First-principles data

According to r²SCAN+U, Li₂FeF₅ (Cmcm) has an E_hull of 29 meV atom⁻¹ and a ρ of 2.95 g cm⁻³.

At the r²SCAN+rVV10 level, Tl₃PmAc₂Se₆ (C2/m) shows an electron effective mass me* at 3° from a of 0.54 m₀, an electron effective mass along the b axis of 0.86 m₀ and an electron mass 3° off the ab-plane normal of 1.7 m₀.

According to r²SCAN, Hf₃Mn₂Co₇ (R3̄m) has a mean Hf Bader volume of 14.0 Å3, a mean Mn Bader volume of 12.6 Å3 and a mean Co Bader volume of 13.6 Å3.

At the r²SCAN level, Cr₂RhIr (Cmmm) shows a magnetization M of 0.00 μB/atom.